Simulation summary

hybrid DFT (HSE06) run on TaV4Mo5 [P4/mmm], (101) surface, 9.0 Å film finished: density of states within about 0.2 eV of the Fermi energy = 0.614 states/eV per atom
DFT (r2SCAN) run on Y₂Sc₄Sn₃O₂(101) surface [I4/mmm], 12.8 Å thick finished: density of states within about 0.2 eV of the Fermi energy = 0.570 states/eV per atom
DFT (LDA) run on TiCoAs [Pnma], (010) surface, 7.3 Å film finished: density of states within about 0.2 eV of the Fermi energy = 0.863 states/eV per atom
hybrid DFT (HSE06) run on Mn₃Ga₄(101̄1) surface [R3̄m], 10.6 Å thick finished: density of states within about 0.2 eV of the Fermi energy = 0.315 states/eV per atom, electron spin polarization in an energy window around EF = -4.36 %, max. atomic spin moment ms = 4.282 μ_B
DFT-PBEsol run on CrP₂(100) surface [C2/m], 17.6 Å thick finished: density of states within about 0.2 eV of the Fermi energy = 0.369 states/eV per atom
hybrid DFT (HSE06) run on Mg₃PdGa₂Al₃ [P6̄2m] finished: density of states within about 0.2 eV of the Fermi energy = 0.318 states/eV per atom
DFT-PBEsol run on HfNbTi₂O₈(010) surface [Cmmm], 10.0 Å thick finished: density of states within about 0.2 eV of the Fermi energy = 0.445 states/eV per atom, electron spin polarization in an energy window around EF = 44.12 %, max. atomic spin moment ms = 0.287 μ_B
DFT-PBEsol run on Y₅IrZn₄ [P4/mmm] finished: density of states within about 0.2 eV of the Fermi energy = 0.805 states/eV per atom, modulus of rigidity (Hill average) = 38.03 GPa, E_VRH = 97.95 GPa, elastic stiffness c11 = 118.7 GPa, elastic stiffness c12 = 59.60 GPa, elastic stiffness c13 = 59.52 GPa
DFT-PBEsol run on TaMo₂CN₂(112̄0) surface [P6̄m2], 4.3 Å thick finished: density of states within about 0.2 eV of the Fermi energy = 0.680 states/eV per atom
DFT-PBEsol run on Ta₅Rh(110) surface [P4/mmm], 6.9 Å thick finished: density of states within about 0.2 eV of the Fermi energy = 1.298 states/eV per atom
DFT (r2SCAN) run on Sc5HfN4, (100) film, about 13 Å thick (on the ordered crystal's own axes), with In for the outermost Sc finished: density of states within about 0.2 eV of the Fermi energy = 0.308 states/eV per atom
r2SCAN+rVV10 run on MgAg₄Al₂(0001) surface [R3̄m], 13.9 Å thick finished: density of states within about 0.2 eV of the Fermi energy = 0.263 states/eV per atom
DFT (r2SCAN) run on Ir₂CoNi, (100) film, slab thickness of about 7 Å finished: density of states within about 0.2 eV of the Fermi energy = 1.044 states/eV per atom, electron spin polarization in an energy window around EF = -26.08 %, max. atomic spin moment ms = 2.121 μ_B
hybrid DFT (HSE06) run on Mg₃Ir₂Ag(110) surface [P4/mmm], 4.5 Å thick (remark: doubtful) finished: density of states within about 0.2 eV of the Fermi energy = 0.446 states/eV per atom
hybrid DFT (HSE06) run on Sr2PdIn2, (001) film, about 11 Å thick (on the ordered crystal's own axes), with Sn for the outermost In finished: density of states within about 0.2 eV of the Fermi energy = 0.392 states/eV per atom
DFT (LDA) run on Ti4GaS8 [F-43m], (001) surface, 9.8 Å film finished: density of states within about 0.2 eV of the Fermi energy = 0.511 states/eV per atom